Q: What does PBEsol give for a single Ru adatom on Ru(0001) with Bi in a quarter of its top layer (remark: the clean slab's structure differs between functionals; the added element's arrangement is assumed)?
A: The shortest distance to an Ru atom at the most stable adsorption site is 2.36 Å, the h_ad at the global-minimum site (zero at the clean surface's outermost atom) is 0.67 Å, the atoms-in-molecules (AIM) charge at the lowest-energy site is -0.17 e and the absolute value of the Hirshfeld-projected spin moment on the adatom, most stable site is 0.00 μB.